Computed values

Task: estimate the vdW-DF2 result for Pt3Al2 (10-11) (P63/mmc, hexagonal) (8.8 Å film).
Answer: density of states N(E) averaged over approximately EF ± 0.2 eV 0.346 states/eV per atom

Task: estimate the PBEsol result for Pt5Cu (Pm, monoclinic).
Answer: average volume per atom 14.6 Å3/atom